HSE06 run on cubic Sc2IrCu in Fm-3m, No. 225 finished: elastic constant C44 = 59.47 GPa, Poisson's ratio (Hill average) = 0.335, longitudinal speed of sound in a polycrystal = 4.810 km/s, transverse speed of sound in a polycrystal = 2.398 km/s, elastic Debye temperature = 312.4 K
rVV10 run on trigonal MoPtSe2Te2 in P-3m1, No. 164 finished: elastic constant C44 = 18.63 GPa, Poisson's ratio (Hill average) = 0.267